Relaxed structures from a DFT study of the etch step (*Si)3Si(OCH3) + H2O(g) → (*Si)2Si(OCH3)(OH) + *SiH (H2O breaking the Si-Si back bond) on Si(111), with one H on each top Si atom

They can include metastable forms, forms that only their symmetry keeps from distorting, and reference structures, such as a clean host or a free molecule. Many lattices were held, and may come from another functional. Learned potentials proposed many of the starting structures, and made any amorphous part.

A slab (1 C, 20 H, 1 O and 54 Si atoms), relaxed in r2SCAN+rVV10 with the first 27 atoms held:
76
Lattice="11.531 0 0 -5.7655 9.9861 0 0 0 25" pbc="T T F"
H 1.922 1.11 6
H 5.765 1.11 6
H 9.609 1.11 6
H 0 4.438 6
H 3.844 4.438 6
H 7.687 4.438 6
H -1.922 7.767 6
H 1.922 7.767 6
H 5.766 7.767 6
Si 1.922 1.11 7.496
Si 5.765 1.11 7.496
Si 9.609 1.11 7.496
Si 0 4.438 7.496
Si 3.844 4.438 7.496
Si 7.687 4.438 7.496
Si -1.922 7.767 7.496
Si 1.922 7.767 7.496
Si 5.766 7.767 7.496
Si 0 0 8.28
Si 3.844 0 8.28
Si 7.687 0 8.28
Si -1.922 3.329 8.28
Si 1.922 3.329 8.28
Si 5.766 3.329 8.28
Si -3.844 6.657 8.28
Si 0 6.657 8.28
Si 3.844 6.657 8.28
Si 0 0.002 10.627
Si 7.688 0.002 10.628
Si -1.921 3.33 10.629
Si 1.921 3.33 10.628
Si 5.767 3.33 10.628
Si 0.004 6.655 10.629
Si 3.845 6.659 10.629
Si 7.687 6.655 10.63
Si -1.921 9.983 10.623
Si 0.001 2.22 11.416
Si 3.844 2.216 11.4
Si 7.689 2.22 11.415
Si -1.919 5.548 11.415
Si 1.928 5.547 11.421
Si 5.763 5.547 11.42
Si -3.843 8.876 11.408
Si 0.001 8.876 11.408
Si 3.845 8.878 11.414
Si 3.843 2.203 13.744
Si 0.003 2.222 13.767
Si 7.686 2.221 13.765
Si -1.916 5.548 13.765
Si 1.937 5.545 13.777
Si 5.762 5.546 13.776
Si -3.841 8.88 13.755
Si -0.001 8.88 13.756
Si 3.845 8.882 13.764
Si 1.923 1.107 14.525
Si 5.765 1.108 14.523
Si 9.611 1.114 14.525
Si 0.007 4.442 14.529
Si 3.851 4.399 14.541
Si 7.693 4.441 14.526
Si -1.921 7.769 14.519
Si 1.919 7.773 14.516
Si 5.772 7.774 14.517
H 1.932 1.1 16.019
H 5.758 1.102 16.017
H 9.61 1.111 16.021
H -0.004 4.44 16.024
H 7.701 4.437 16.022
H -1.922 7.774 16.015
H 1.903 7.795 16.012
H 5.786 7.803 16.013
O 3.848 4.212 16.186
H 3.531 6.158 16.885
C 4.119 5.26 17.109
H 5.183 5.522 17.096
H 3.852 4.904 18.105

A slab (1 C, 20 H, 1 O and 54 Si atoms), relaxed in r2SCAN+rVV10 with the first 27 atoms held:
76
Lattice="11.531 0 0 -5.7655 9.9861 0 0 0 25" pbc="T T F"
H 1.922 1.11 6
H 5.765 1.11 6
H 9.609 1.11 6
H 0 4.438 6
H 3.844 4.438 6
H 7.687 4.438 6
H -1.922 7.767 6
H 1.922 7.767 6
H 5.766 7.767 6
Si 1.922 1.11 7.496
Si 5.765 1.11 7.496
Si 9.609 1.11 7.496
Si 0 4.438 7.496
Si 3.844 4.438 7.496
Si 7.687 4.438 7.496
Si -1.922 7.767 7.496
Si 1.922 7.767 7.496
Si 5.766 7.767 7.496
Si 0 0 8.28
Si 3.844 0 8.28
Si 7.687 0 8.28
Si -1.922 3.329 8.28
Si 1.922 3.329 8.28
Si 5.766 3.329 8.28
Si -3.844 6.657 8.28
Si 0 6.657 8.28
Si 3.844 6.657 8.28
Si 0.001 0 10.628
Si 3.843 0.003 10.63
Si -1.92 3.328 10.628
Si 1.923 3.326 10.628
Si 5.767 3.328 10.629
Si -0.002 6.659 10.622
Si 3.846 6.657 10.628
Si 7.684 6.658 10.63
Si 1.923 9.985 10.628
Si 0.002 2.218 11.415
Si 3.846 2.223 11.422
Si 7.69 2.217 11.413
Si -1.922 5.548 11.407
Si 1.92 5.548 11.399
Si 5.764 5.545 11.422
Si -3.843 8.877 11.416
Si 0 8.876 11.409
Si 3.846 8.876 11.415
Si 1.907 5.556 13.742
Si 0.006 2.219 13.766
Si 3.849 2.231 13.779
Si 7.693 2.215 13.763
Si -1.918 5.548 13.754
Si 5.761 5.543 13.779
Si -3.841 8.88 13.766
Si 0.003 8.872 13.757
Si 3.846 8.874 13.766
Si 1.929 1.112 14.531
Si 5.771 1.102 14.517
Si 9.616 1.107 14.525
Si 0 4.439 14.522
Si 7.697 4.437 14.516
Si 3.81 4.462 14.543
Si -1.919 7.765 14.519
Si 1.923 7.766 14.523
Si 5.771 7.768 14.528
H 1.922 1.104 16.026
H 5.785 1.076 16.013
H 9.613 1.109 16.02
H -0.001 4.45 16.016
H 7.731 4.433 16.011
H -1.915 7.761 16.015
H 1.916 7.76 16.017
H 5.771 7.777 16.024
O 3.639 4.555 16.188
H 5.087 3.242 16.93
C 4.669 4.239 17.116
H 5.478 4.977 17.066
H 4.232 4.258 18.116

A slab (1 C, 20 H, 1 O and 54 Si atoms), relaxed in r2SCAN+rVV10 with the first 27 atoms held:
76
Lattice="11.531 0 0 -5.7655 9.9861 0 0 0 27.5" pbc="T T F"
H 1.922 1.11 6
H 5.765 1.11 6
H 9.609 1.11 6
H 0 4.438 6
H 3.844 4.438 6
H 7.687 4.438 6
H -1.922 7.767 6
H 1.922 7.767 6
H 5.766 7.767 6
Si 1.922 1.11 7.496
Si 5.765 1.11 7.496
Si 9.609 1.11 7.496
Si 0 4.438 7.496
Si 3.844 4.438 7.496
Si 7.687 4.438 7.496
Si -1.922 7.767 7.496
Si 1.922 7.767 7.496
Si 5.766 7.767 7.496
Si 0 0 8.28
Si 3.844 0 8.28
Si 7.687 0 8.28
Si -1.922 3.329 8.28
Si 1.922 3.329 8.28
Si 5.766 3.329 8.28
Si -3.844 6.657 8.28
Si 0 6.657 8.28
Si 3.844 6.657 8.28
Si 0.001 0.001 10.626
Si 7.688 0.001 10.627
Si -1.921 3.329 10.628
Si 1.921 3.33 10.627
Si 5.767 3.329 10.628
Si 0.003 6.654 10.629
Si 3.845 6.658 10.629
Si 7.687 6.654 10.629
Si -1.921 9.982 10.622
Si 0.001 2.22 11.414
Si 3.844 2.215 11.398
Si 7.689 2.219 11.415
Si -1.92 5.547 11.415
Si 1.929 5.546 11.42
Si 5.764 5.546 11.42
Si -3.843 8.875 11.408
Si 0.002 8.876 11.407
Si 3.845 8.877 11.412
Si 3.844 2.2 13.741
Si 0.003 2.221 13.764
Si 7.687 2.22 13.766
Si -1.917 5.546 13.765
Si 1.936 5.544 13.775
Si 5.762 5.545 13.777
Si -3.84 8.879 13.754
Si -0.001 8.88 13.755
Si 3.844 8.88 13.762
Si 1.923 1.107 14.522
Si 5.766 1.107 14.523
Si 9.612 1.112 14.523
Si 0.006 4.44 14.528
Si 3.849 4.396 14.537
Si 7.692 4.44 14.527
Si -1.92 7.768 14.519
Si 1.918 7.771 14.515
Si 5.771 7.773 14.516
H 1.933 1.102 16.016
H 5.758 1.102 16.017
H 9.612 1.108 16.019
H -0.003 4.437 16.023
H 7.699 4.436 16.024
H -1.92 7.773 16.015
H 1.903 7.793 16.011
H 5.785 7.803 16.011
O 3.842 4.205 16.182
H 3.518 6.151 16.88
C 4.112 5.256 17.102
H 5.174 5.523 17.084
H 3.852 4.899 18.101

A slab (1 C, 22 H, 2 O and 54 Si atoms), relaxed in r2SCAN+rVV10 with the first 27 atoms held:
79
Lattice="11.531 0 0 -5.7655 9.9861 0 0 0 27.5" pbc="T T F"
H 1.922 1.11 6
H 5.765 1.11 6
H 9.609 1.11 6
H 0 4.438 6
H 3.844 4.438 6
H 7.687 4.438 6
H -1.922 7.767 6
H 1.922 7.767 6
H 5.766 7.767 6
Si 1.922 1.11 7.496
Si 5.765 1.11 7.496
Si 9.609 1.11 7.496
Si 0 4.438 7.496
Si 3.844 4.438 7.496
Si 7.687 4.438 7.496
Si -1.922 7.767 7.496
Si 1.922 7.767 7.496
Si 5.766 7.767 7.496
Si 0 0 8.28
Si 3.844 0 8.28
Si 7.687 0 8.28
Si -1.922 3.329 8.28
Si 1.922 3.329 8.28
Si 5.766 3.329 8.28
Si -3.844 6.657 8.28
Si 0 6.657 8.28
Si 3.844 6.657 8.28
Si 0.001 0.001 10.627
Si 7.688 0.002 10.628
Si -1.922 3.328 10.629
Si 1.922 3.329 10.629
Si 5.769 3.33 10.628
Si 0.003 6.653 10.628
Si 3.846 6.657 10.629
Si 7.687 6.656 10.629
Si -1.922 9.982 10.622
Si 0 2.219 11.415
Si 3.846 2.216 11.398
Si 7.688 2.219 11.421
Si -1.92 5.547 11.413
Si 1.929 5.546 11.42
Si 5.764 5.547 11.421
Si -3.843 8.876 11.41
Si 0.001 8.874 11.401
Si 3.845 8.877 11.412
Si 3.845 2.201 13.742
Si -0.003 8.873 13.744
Si 0.003 2.221 13.767
Si 7.689 2.227 13.773
Si -1.926 5.546 13.761
Si 1.926 5.546 13.777
Si 5.762 5.546 13.777
Si -3.841 8.879 13.757
Si 3.846 8.882 13.762
Si 1.924 1.108 14.524
Si 5.768 1.099 14.508
Si 9.611 1.113 14.528
Si -0.004 4.441 14.527
Si 3.844 4.402 14.527
Si 7.689 4.444 14.541
Si -1.92 7.766 14.518
Si 1.918 7.777 14.514
Si 5.77 7.772 14.52
H 1.936 1.103 16.018
H 5.748 1.062 16.004
H 9.611 1.108 16.024
H -0.013 4.441 16.023
H 7.702 4.45 16.033
H -1.913 7.774 16.014
H 1.897 7.812 16.009
H 5.785 7.793 16.016
O 3.852 4.225 16.185
H 4.043 6.204 16.843
H 2.425 5.474 17.041
C 3.502 5.282 17.085
H 5.241 3.366 17.207
H 6.114 2.306 17.878
O 5.918 3.247 17.891
H 3.778 4.964 18.09

A slab (1 C, 22 H, 2 O and 54 Si atoms), relaxed in r2SCAN+rVV10 with the first 27 atoms held:
79
Lattice="11.531 0 0 -5.7655 9.9861 0 0 0 27.5" pbc="T T F"
H 1.922 1.11 6
H 5.765 1.11 6
H 9.609 1.11 6
H 0 4.438 6
H 3.844 4.438 6
H 7.687 4.438 6
H -1.922 7.767 6
H 1.922 7.767 6
H 5.766 7.767 6
Si 1.922 1.11 7.496
Si 5.765 1.11 7.496
Si 9.609 1.11 7.496
Si 0 4.438 7.496
Si 3.844 4.438 7.496
Si 7.687 4.438 7.496
Si -1.922 7.767 7.496
Si 1.922 7.767 7.496
Si 5.766 7.767 7.496
Si 0 0 8.28
Si 3.844 0 8.28
Si 7.687 0 8.28
Si -1.922 3.329 8.28
Si 1.922 3.329 8.28
Si 5.766 3.329 8.28
Si -3.844 6.657 8.28
Si 0 6.657 8.28
Si 3.844 6.657 8.28
Si 3.846 0.033 10.644
Si 1.912 3.324 10.645
Si 5.759 3.335 10.631
Si 9.601 3.318 10.627
Si 0.03 6.644 10.645
Si 3.844 6.65 10.63
Si -3.792 6.687 10.58
Si 1.91 9.98 10.629
Si 5.751 9.982 10.625
Si 5.83 5.586 11.299
Si -0.013 2.208 11.427
Si 7.673 2.212 11.412
Si -1.913 5.542 11.384
Si -3.845 8.885 11.384
Si -0.013 8.871 11.419
Si 3.83 8.867 11.414
Si 3.832 2.254 11.489
Si 1.948 5.522 11.489
Si 5.826 5.58 13.607
H 4.535 4.827 13.695
Si -1.995 5.522 13.718
Si -3.906 8.817 13.716
Si -0.04 2.186 13.781
Si 7.636 2.186 13.762
Si 3.791 8.848 13.766
Si -0.049 8.852 13.77
Si 3.766 2.167 13.872
Si 1.856 5.511 13.872
Si 1.845 0.999 14.542
Si 9.561 1.081 14.525
Si -0.116 4.417 14.518
Si 7.63 4.409 14.492
Si -1.982 7.731 14.498
Si 5.709 7.725 14.498
Si 5.724 1.076 14.556
Si 1.868 7.753 14.553
Si 3.31 4.119 15.133
H 1.803 0.871 16.027
H 9.559 1.081 16.021
H -0.243 4.438 16.005
H 7.618 4.471 15.984
O 4.512 4.875 16.01
H -1.998 7.721 15.994
H 5.765 7.687 15.989
H 1.878 7.814 16.049
H 5.784 1.056 16.051
O 2.349 3.463 16.326
H 4.52 4.647 16.945
H 1.754 5.182 17.363
C 2.003 4.126 17.531
H 1.131 3.626 17.957
H 2.822 4.067 18.26

A slab (1 C, 22 H, 2 O and 54 Si atoms), relaxed in r2SCAN+rVV10 with the first 27 atoms held:
79
Lattice="11.531 0 0 -5.7655 9.9861 0 0 0 27.5" pbc="T T F"
H 1.922 1.11 6
H 5.765 1.11 6
H 9.609 1.11 6
H 0 4.438 6
H 3.844 4.438 6
H 7.687 4.438 6
H -1.922 7.767 6
H 1.922 7.767 6
H 5.766 7.767 6
Si 1.922 1.11 7.496
Si 5.765 1.11 7.496
Si 9.609 1.11 7.496
Si 0 4.438 7.496
Si 3.844 4.438 7.496
Si 7.687 4.438 7.496
Si -1.922 7.767 7.496
Si 1.922 7.767 7.496
Si 5.766 7.767 7.496
Si 0 0 8.28
Si 3.844 0 8.28
Si 7.687 0 8.28
Si -1.922 3.329 8.28
Si 1.922 3.329 8.28
Si 5.766 3.329 8.28
Si -3.844 6.657 8.28
Si 0 6.657 8.28
Si 3.844 6.657 8.28
Si 0 0.003 10.626
Si 7.688 0.001 10.628
Si -1.921 3.329 10.629
Si 1.92 3.33 10.628
Si 5.767 3.329 10.629
Si 0.003 6.655 10.629
Si 3.844 6.658 10.629
Si 7.686 6.653 10.628
Si -1.92 9.982 10.622
Si 0.001 2.22 11.418
Si 3.843 2.216 11.398
Si 7.689 2.219 11.417
Si -1.921 5.547 11.414
Si 1.928 5.546 11.422
Si 5.762 5.546 11.421
Si -3.843 8.874 11.402
Si 0.002 8.876 11.41
Si 3.845 8.878 11.412
Si 3.846 2.201 13.743
Si -3.837 8.873 13.745
Si 0.002 2.227 13.771
Si 7.689 2.221 13.768
Si -1.915 5.546 13.762
Si 1.93 5.545 13.778
Si 5.766 5.547 13.778
Si 0.001 8.879 13.758
Si 3.844 8.881 13.762
Si 1.923 1.101 14.509
Si 5.768 1.107 14.525
Si 9.613 1.112 14.527
Si 0.003 4.443 14.542
Si 3.85 4.403 14.531
Si 7.696 4.44 14.529
Si -1.919 7.766 14.519
Si 1.921 7.772 14.52
Si 5.773 7.777 14.515
H 1.945 1.068 16.004
H 5.757 1.105 16.019
H 9.612 1.106 16.022
H -0.01 4.446 16.034
H 7.702 4.438 16.025
H -1.925 7.774 16.014
H 1.907 7.795 16.016
H 5.794 7.813 16.01
O 3.847 4.226 16.188
H 3.654 6.206 16.842
C 4.193 5.285 17.088
H 5.27 5.476 17.051
H 2.453 3.374 17.207
H 1.564 2.357 17.925
O 1.77 3.295 17.891
H 3.91 4.968 18.093

A slab (1 C, 22 H, 2 O and 54 Si atoms), relaxed in r2SCAN+rVV10 with the first 27 atoms held:
79
Lattice="11.531 0 0 -5.7655 9.9861 0 0 0 27.5" pbc="T T F"
H 1.922 1.11 6
H 5.765 1.11 6
H 9.609 1.11 6
H 0 4.438 6
H 3.844 4.438 6
H 7.687 4.438 6
H -1.922 7.767 6
H 1.922 7.767 6
H 5.766 7.767 6
Si 1.922 1.11 7.496
Si 5.765 1.11 7.496
Si 9.609 1.11 7.496
Si 0 4.438 7.496
Si 3.844 4.438 7.496
Si 7.687 4.438 7.496
Si -1.922 7.767 7.496
Si 1.922 7.767 7.496
Si 5.766 7.767 7.496
Si 0 0 8.28
Si 3.844 0 8.28
Si 7.687 0 8.28
Si -1.922 3.329 8.28
Si 1.922 3.329 8.28
Si 5.766 3.329 8.28
Si -3.844 6.657 8.28
Si 0 6.657 8.28
Si 3.844 6.657 8.28
Si 0.001 0.002 10.626
Si 7.688 0.002 10.628
Si -1.921 3.329 10.628
Si 1.921 3.331 10.628
Si 5.767 3.329 10.629
Si 0.002 6.656 10.629
Si 3.845 6.658 10.63
Si 7.686 6.653 10.629
Si -1.92 9.982 10.623
Si 0.002 2.22 11.417
Si 3.843 2.216 11.399
Si 7.689 2.22 11.416
Si -1.921 5.547 11.414
Si 1.927 5.548 11.419
Si 5.762 5.545 11.423
Si -3.843 8.874 11.402
Si 0.002 8.877 11.411
Si 3.845 8.879 11.411
Si 3.845 2.201 13.743
Si -3.839 8.872 13.746
Si 0.004 2.227 13.768
Si 7.689 2.221 13.767
Si -1.914 5.546 13.763
Si 1.932 5.548 13.774
Si 5.766 5.545 13.781
Si 0 8.88 13.76
Si 3.846 8.883 13.761
Si 1.923 1.1 14.511
Si 5.768 1.108 14.526
Si 9.615 1.115 14.526
Si 0.006 4.444 14.535
Si 3.846 4.401 14.53
Si 7.697 4.439 14.53
Si -1.92 7.766 14.52
Si 1.923 7.774 14.52
Si 5.772 7.776 14.515
H 1.94 1.074 16.008
H 5.758 1.107 16.02
H 9.615 1.112 16.021
H -0.001 4.444 16.028
H 7.709 4.436 16.025
H -1.932 7.776 16.014
H 1.912 7.794 16.016
H 5.79 7.812 16.01
O 3.833 4.221 16.186
H 3.591 6.179 16.887
H 5.241 5.507 17.02
C 4.174 5.275 17.093
H 2.431 3.371 17.231
H 1.4 2.43 17.857
O 1.799 3.298 17.963
H 3.942 4.927 18.1

A slab (1 C, 22 H, 2 O and 54 Si atoms), relaxed in r2SCAN+rVV10 with the first 27 atoms held:
79
Lattice="11.531 0 0 -5.7655 9.9861 0 0 0 27.5" pbc="T T F"
H 1.922 1.11 6
H 5.765 1.11 6
H 9.609 1.11 6
H 0 4.438 6
H 3.844 4.438 6
H 7.687 4.438 6
H -1.922 7.767 6
H 1.922 7.767 6
H 5.766 7.767 6
Si 1.922 1.11 7.496
Si 5.765 1.11 7.496
Si 9.609 1.11 7.496
Si 0 4.438 7.496
Si 3.844 4.438 7.496
Si 7.687 4.438 7.496
Si -1.922 7.767 7.496
Si 1.922 7.767 7.496
Si 5.766 7.767 7.496
Si 0 0 8.28
Si 3.844 0 8.28
Si 7.687 0 8.28
Si -1.922 3.329 8.28
Si 1.922 3.329 8.28
Si 5.766 3.329 8.28
Si -3.844 6.657 8.28
Si 0 6.657 8.28
Si 3.844 6.657 8.28
Si 0.001 0.003 10.626
Si 7.688 0.001 10.628
Si -1.92 3.328 10.629
Si 1.92 3.33 10.628
Si 5.767 3.329 10.629
Si 0.002 6.656 10.629
Si 3.844 6.658 10.629
Si 7.686 6.652 10.628
Si -1.92 9.983 10.623
Si 0.002 2.219 11.42
Si 3.843 2.217 11.4
Si 7.689 2.219 11.416
Si -1.921 5.546 11.413
Si 1.927 5.547 11.418
Si 5.762 5.545 11.422
Si -3.842 8.873 11.4
Si 0.002 8.876 11.41
Si 3.846 8.878 11.411
Si 3.845 2.201 13.746
Si -3.836 8.872 13.743
Si 0.005 2.225 13.773
Si 7.69 2.22 13.766
Si -1.914 5.544 13.761
Si 1.929 5.546 13.773
Si 5.766 5.546 13.781
Si 0.001 8.879 13.759
Si 3.846 8.882 13.76
Si 1.924 1.096 14.513
Si 5.769 1.108 14.524
Si 9.614 1.113 14.527
Si 0.005 4.442 14.539
Si 3.846 4.405 14.53
Si 7.697 4.439 14.528
Si -1.919 7.764 14.517
Si 1.923 7.772 14.519
Si 5.774 7.777 14.513
H 1.943 1.063 16.007
H 5.76 1.105 16.019
H 9.61 1.106 16.022
H 7.707 4.436 16.024
H -0.007 4.45 16.031
H -1.927 7.771 16.012
H 1.912 7.79 16.014
H 5.795 7.814 16.008
O 3.827 4.241 16.19
H 3.688 6.233 16.822
H 5.282 5.458 17.045
C 4.2 5.299 17.081
H 2.477 3.39 17.212
O 1.807 3.235 17.897
H 1.832 2.287 18.054
H 3.904 5 18.087

A slab (1 C, 22 H, 2 O and 54 Si atoms), relaxed in r2SCAN+rVV10 with the first 27 atoms held:
79
Lattice="11.531 0 0 -5.7655 9.9861 0 0 0 27.5" pbc="T T F"
H 1.922 1.11 6
H 5.765 1.11 6
H 9.609 1.11 6
H 0 4.438 6
H 3.844 4.438 6
H 7.687 4.438 6
H -1.922 7.767 6
H 1.922 7.767 6
H 5.766 7.767 6
Si 1.922 1.11 7.496
Si 5.765 1.11 7.496
Si 9.609 1.11 7.496
Si 0 4.438 7.496
Si 3.844 4.438 7.496
Si 7.687 4.438 7.496
Si -1.922 7.767 7.496
Si 1.922 7.767 7.496
Si 5.766 7.767 7.496
Si 0 0 8.28
Si 3.844 0 8.28
Si 7.687 0 8.28
Si -1.922 3.329 8.28
Si 1.922 3.329 8.28
Si 5.766 3.329 8.28
Si -3.844 6.657 8.28
Si 0 6.657 8.28
Si 3.844 6.657 8.28
Si 3.846 0.003 10.627
Si 7.688 -0.001 10.629
Si 1.922 3.329 10.629
Si 5.766 3.328 10.629
Si 9.608 3.328 10.628
Si -3.84 6.657 10.623
Si 0.003 6.657 10.63
Si 3.841 6.659 10.628
Si 5.763 9.985 10.626
Si 0 2.217 11.412
Si 3.843 2.223 11.42
Si 7.688 2.218 11.416
Si -1.92 5.546 11.411
Si 1.926 5.544 11.422
Si 5.767 5.55 11.401
Si -3.841 8.876 11.401
Si 0.001 8.877 11.413
Si 3.844 8.875 11.421
Si 5.781 5.555 13.747
Si -3.839 8.871 13.744
Si -0.004 2.216 13.762
Si 3.845 2.218 13.777
Si 7.688 2.217 13.767
Si -1.923 5.546 13.759
Si 1.929 5.544 13.778
Si 0.005 8.871 13.76
Si 3.839 8.87 13.774
Si 1.916 1.096 14.512
Si 5.769 1.1 14.526
Si 9.609 1.105 14.528
Si -0.003 4.436 14.52
Si 3.875 4.449 14.531
Si 7.691 4.437 14.524
Si -1.92 7.766 14.517
Si 1.918 7.763 14.543
Si 5.774 7.771 14.515
H 1.896 1.059 16.007
H 5.775 1.094 16.022
H 9.612 1.114 16.023
H -0.027 4.437 16.016
H 7.69 4.445 16.018
H -1.929 7.771 16.013
H 1.904 7.774 16.034
H 5.814 7.772 16.009
O 4.017 4.53 16.192
H 2.226 3.656 16.837
H 3.689 2.648 17.016
C 3.295 3.667 17.077
H 4.033 6.147 17.208
O 3.765 6.812 17.863
H 3.425 4.051 18.09
H 4.582 7.252 18.113

A slab (1 C, 22 H, 2 O and 54 Si atoms), relaxed in r2SCAN+rVV10 with the first 27 atoms held:
79
Lattice="11.531 0 0 -5.7655 9.9861 0 0 0 27.5" pbc="T T F"
H 1.922 1.11 6
H 5.765 1.11 6
H 9.609 1.11 6
H 0 4.438 6
H 3.844 4.438 6
H 7.687 4.438 6
H -1.922 7.767 6
H 1.922 7.767 6
H 5.766 7.767 6
Si 1.922 1.11 7.496
Si 5.765 1.11 7.496
Si 9.609 1.11 7.496
Si 0 4.438 7.496
Si 3.844 4.438 7.496
Si 7.687 4.438 7.496
Si -1.922 7.767 7.496
Si 1.922 7.767 7.496
Si 5.766 7.767 7.496
Si 0 0 8.28
Si 3.844 0 8.28
Si 7.687 0 8.28
Si -1.922 3.329 8.28
Si 1.922 3.329 8.28
Si 5.766 3.329 8.28
Si -3.844 6.657 8.28
Si 0 6.657 8.28
Si 3.844 6.657 8.28
Si 3.848 0.036 10.644
Si 1.915 3.326 10.646
Si 5.76 3.337 10.631
Si 9.602 3.318 10.627
Si 0.032 6.645 10.645
Si -3.789 6.69 10.579
Si 3.846 6.652 10.63
Si 1.911 9.981 10.629
Si 5.753 9.984 10.625
Si 5.833 5.588 11.297
Si -0.01 2.211 11.426
Si 7.674 2.214 11.412
Si -1.911 5.542 11.383
Si -3.842 8.888 11.384
Si -0.011 8.872 11.417
Si 3.832 8.87 11.413
Si 3.834 2.256 11.491
Si 1.95 5.524 11.489
Si 5.828 5.581 13.605
H 4.537 4.828 13.687
Si -1.993 5.525 13.717
Si -3.901 8.819 13.717
Si -0.037 2.19 13.78
Si 7.64 2.188 13.762
Si -0.045 8.855 13.767
Si 3.796 8.852 13.765
Si 3.768 2.168 13.874
Si 1.86 5.515 13.873
Si 1.846 1.002 14.543
Si 9.565 1.085 14.525
Si -0.113 4.421 14.518
Si 7.632 4.411 14.492
Si -1.976 7.734 14.499
Si 5.713 7.726 14.497
Si 5.727 1.077 14.556
Si 1.873 7.757 14.553
Si 3.311 4.121 15.133
H 1.807 0.879 16.028
H 9.565 1.085 16.021
H -0.242 4.442 16.004
H 7.62 4.473 15.985
O 4.516 4.881 16.004
H -1.988 7.725 15.995
H 5.766 7.689 15.988
H 1.882 7.819 16.049
H 5.789 1.055 16.051
O 2.351 3.475 16.333
H 4.554 4.625 16.93
H 1.797 5.235 17.326
C 2 4.174 17.518
H 1.099 3.715 17.931
H 2.798 4.097 18.267

A slab (1 C, 22 H, 2 O and 54 Si atoms), relaxed in r2SCAN+rVV10 with the first 27 atoms held:
79
Lattice="11.531 0 0 -5.7655 9.9861 0 0 0 27.5" pbc="T T F"
H 1.922 1.11 6
H 5.765 1.11 6
H 9.609 1.11 6
H 0 4.438 6
H 3.844 4.438 6
H 7.687 4.438 6
H -1.922 7.767 6
H 1.922 7.767 6
H 5.766 7.767 6
Si 1.922 1.11 7.496
Si 5.765 1.11 7.496
Si 9.609 1.11 7.496
Si 0 4.438 7.496
Si 3.844 4.438 7.496
Si 7.687 4.438 7.496
Si -1.922 7.767 7.496
Si 1.922 7.767 7.496
Si 5.766 7.767 7.496
Si 0 0 8.28
Si 3.844 0 8.28
Si 7.687 0 8.28
Si -1.922 3.329 8.28
Si 1.922 3.329 8.28
Si 5.766 3.329 8.28
Si -3.844 6.657 8.28
Si 0 6.657 8.28
Si 3.844 6.657 8.28
Si 7.695 0.008 10.628
Si 11.524 0.009 10.627
Si -1.924 3.34 10.628
Si 1.919 3.337 10.628
Si 5.766 3.335 10.629
Si 0.026 6.636 10.644
Si 7.66 6.635 10.644
Si 3.846 6.664 10.647
Si -1.922 9.926 10.58
Si 3.843 2.156 11.272
Si -0.002 2.231 11.413
Si 7.688 2.229 11.415
Si -1.922 5.558 11.419
Si -3.853 8.87 11.382
Si 0.01 8.87 11.384
Si 3.846 8.886 11.438
Si 1.957 5.54 11.491
Si 5.732 5.537 11.497
Si 3.851 2.114 13.57
Si -3.827 8.928 13.715
Si -0.014 8.93 13.718
Si -0.008 2.273 13.764
Si 7.693 2.27 13.766
H 3.847 3.592 13.794
Si -1.926 5.585 13.769
Si 3.847 8.912 13.796
Si 1.922 5.614 13.873
Si 5.76 5.61 13.881
Si 1.924 1.154 14.47
Si 5.766 1.151 14.483
Si 9.61 1.152 14.531
Si -1.921 7.818 14.499
Si 1.875 7.862 14.541
Si 5.817 7.862 14.548
Si -0.012 4.484 14.557
Si 7.695 4.48 14.562
Si 3.835 5.114 15.194
H 2.019 1.167 15.965
H 5.672 1.154 15.975
H 9.611 1.162 16.026
H 3.605 2.976 16.002
H -1.927 7.84 15.995
H 1.76 7.962 16.025
H 5.948 7.981 16.029
H -0.06 4.441 16.051
H 7.754 4.438 16.056
O 3.885 6.396 16.228
O 3.805 3.874 16.282
C 3.832 6.456 17.644
H 2.965 7.053 17.941
H 4.74 6.947 18.009
H 3.758 5.459 18.083

A slab (1 C, 22 H, 2 O and 54 Si atoms), relaxed in r2SCAN+rVV10 with the first 27 atoms held:
79
Lattice="11.531 0 0 -5.7655 9.9861 0 0 0 27.5" pbc="T T F"
H 1.922 1.11 6
H 5.766 1.11 6
H 9.609 1.11 6
H 0 4.438 6
H 3.844 4.438 6
H 7.687 4.438 6
H -1.922 7.767 6
H 1.922 7.767 6
H 5.766 7.767 6
Si 1.922 1.11 7.496
Si 5.766 1.11 7.496
Si 9.609 1.11 7.496
Si 0 4.438 7.496
Si 3.844 4.438 7.496
Si 7.687 4.438 7.496
Si -1.922 7.767 7.496
Si 1.922 7.767 7.496
Si 5.766 7.767 7.496
Si 0 0 8.28
Si 3.844 0 8.28
Si 7.687 0 8.28
Si -1.922 3.329 8.28
Si 1.922 3.329 8.28
Si 5.766 3.329 8.28
Si -3.844 6.658 8.28
Si 0 6.658 8.28
Si 3.844 6.658 8.28
Si 3.841 0.034 10.643
Si -1.914 3.317 10.627
Si 1.93 3.334 10.631
Si 5.775 3.325 10.645
Si 3.842 6.65 10.63
Si 7.657 6.645 10.645
Si -0.052 6.686 10.579
Si -5.753 9.98 10.628
Si 1.935 9.982 10.626
Si 1.858 5.585 11.298
Si 0.016 2.213 11.412
Si 7.7 2.209 11.427
Si -1.93 5.542 11.384
Si -3.831 8.872 11.418
Si 0.001 8.885 11.383
Si 3.859 8.868 11.413
Si 3.857 2.253 11.489
Si 5.74 5.523 11.49
Si 1.86 5.583 13.605
H 3.15 4.827 13.7
Si -1.849 5.525 13.719
Si 0.06 8.819 13.715
Si 0.05 2.188 13.762
Si 7.726 2.188 13.781
Si -3.797 8.857 13.769
Si 3.895 8.85 13.764
Si 3.922 2.171 13.871
Si 5.832 5.515 13.875
Si 5.843 1.001 14.542
Si 9.657 1.083 14.525
Si 0.059 4.411 14.492
Si 7.805 4.419 14.521
Si -1.864 7.735 14.498
Si 1.976 7.727 14.496
Si 1.964 1.08 14.556
Si 5.819 7.757 14.555
Si 4.383 4.121 15.135
H 5.885 0.871 16.026
H 9.658 1.083 16.021
H 7.932 4.439 16.008
H 0.072 4.472 15.985
O 3.191 4.884 16.02
H -1.85 7.727 15.995
H 1.924 7.688 15.987
H 1.905 1.059 16.052
H 5.808 7.821 16.05
O 5.343 3.453 16.323
H 3.14 4.604 16.938
H 5.922 5.178 17.362
C 5.693 4.118 17.527
H 6.576 3.629 17.943
H 4.882 4.043 18.263
